DFT results

| Formula | Symmetry | System | Method | Bader charge on a single O atom at 3.9 Å from the defect centre, the lower of 2 distinct values there [e] | Bader charge on a single O atom at 3.9 Å from the defect centre, the higher of 2 distinct values there [e] | Bader effective charge of an individual O atom at a distance of 4.2 Å from the defect center [e] |
|---|---|---|---|---|---|---|
| monoclinic HfO2 | P21/c | Al on Hf's site next to In on Hf's site, charge -2 | r2SCAN | -1.41 | -1.34 | -1.35 |